{"formula": "theta-Al2O3", "sg": "C2/m", "case": "gallium at the aluminum position next to silicon at the aluminum position, charge 0, spin 1/2, on the Al site with 4 O at a mean 1.77 Å and the Al site with 4 O at a mean 1.77 Å, about C1 symmetry, nucleus: Al with 6 O at 1.80 to 2.02 Å, 3.28 Å from the atom with the most spin", "xc": "HSE", "remark": "this charge is never the stable one; the isotropic part lacks core polarization", "smallest-magnitude principal value of the ²⁷Al hyperfine tensor [MHz]": 67.5, "intermediate-magnitude principal value of the ²⁷Al hyperfine tensor [MHz]": 67.5, "²⁷Al principal hyperfine constant Aii (largest in magnitude) [MHz]": 78.3}
{"formula": "wurtzite AlN", "sg": "P63mc", "case": "C on N's site next to Zr on Al's site, charge -1, spin 1/2, about Cs symmetry, nucleus: Al with 4 N at 1.84 to 1.90 Å, 3.22 Å from the atom with the most spin, mean of 2 alike", "xc": "HSE", "remark": "the isotropic part lacks core polarization", "smallest-magnitude principal value of the ²⁷Al hyperfine tensor [MHz]": 43.8, "intermediate-magnitude principal value of the ²⁷Al hyperfine tensor [MHz]": 44.1, "²⁷Al principal hyperfine constant Aii (largest in magnitude) [MHz]": 50.5}